With DFT (r2SCAN), we obtain for NiPd5Al6 in Immm a real part of the dielectric function at 633 nm of -5.3 and an Im(ε) at 633 nm of 3.1.
Calculations on Ni3AuAs8 in R-3 with DFT (r2SCAN) yield an avg. Bader vol. (Ni) of 11.8 Å^3, an avg. Bader vol. (Au) of 19.6 Å^3 and an avg. Bader vol. (As) of 18.3 Å^3.
With DFT (r2SCAN), we obtain for Pr2Co15Al2 in R-3m a 11 component of the elastic stiffness tensor in Voigt notation of 237 GPa, a 12 component of the elastic stiffness tensor in Voigt notation of 116 GPa, a 13 component of the elastic stiffness tensor in Voigt notation of 87.7 GPa, a 33 component of the elastic stiffness tensor in Voigt notation of 252 GPa, a 44 component of the elastic stiffness tensor in Voigt notation of 37.3 GPa and a 14 component of the elastic stiffness tensor in Voigt notation of -9.8 GPa.
Calculations on La4PTe3 in I4/mmm with r²SCAN+rVV10 yield a real part of the dielectric function at 633 nm of 3.7 and an Im(ε) at 633 nm of 2.5.
Calculations on LaCrSi2 in Cmcm with DFT (r2SCAN) yield a net magnetic moment μ of 0.0 μ_B/atom.
Calculations on BaCm2Si3O10 in P21/m with DFT (r2SCAN) yield an abs(m_s) on Cm (SOC) of 6.16 μB.
Calculations on BaPd4Si4 in I4/m with DFT (r2SCAN) yield a 11 component of the elastic stiffness tensor in Voigt notation of 169 GPa, a 12 component of the elastic stiffness tensor in Voigt notation of 99.0 GPa, a 13 component of the elastic stiffness tensor in Voigt notation of 60.8 GPa, a 33 component of the elastic stiffness tensor in Voigt notation of 264 GPa, a 44 component of the elastic stiffness tensor in Voigt notation of 26.0 GPa and a 66 component of the elastic stiffness tensor in Voigt notation of 55.2 GPa.
Calculations on InGaAs2 in I-42d with r²SCAN+rVV10 yield an occupation n_4s per As atom of 1.5, an occupied As 4s band centre relative to the VBM of -10.82 eV, an occupation n_4p per As atom of 3.7 and an occupied As 4p band centre relative to the VBM of -2.81 eV.